DFT results

PBEsol on HSE06 geometries predicts that magnesium substituting for aluminum neighboring gallium substituting for aluminum in theta-aluminum oxide (charge 0, spin 1/2, on the Al site with 4 O at a mean 1.77 Å and the Al site with 6 O at a mean 1.93 Å, about C1 symmetry, nucleus: Al with 4 O at 1.73 to 1.82 Å, 1.82 Å from the atom with the most spin) (remark: HSE06, which gave the structure, may spread the hole too far) has a ²⁷Al quadrupolar coupling constant of 7.93 MHz and a Voronoi spin population of the atom of -0.002 electrons.

r2SCAN on HSE06 geometries gives zirconium substituting for aluminum neighboring hafnium substituting for aluminum in wurtzite aluminum nitride (charge -1, spin 1/2, about Cs symmetry, nucleus: Al with 4 N at 1.87 to 1.89 Å, 2.82 Å from the atom with the most spin, mean of 2 alike) a ²⁷Al quadrupolar coupling constant of -3.08 MHz and a Voronoi spin population of the atom of 0.055 electrons.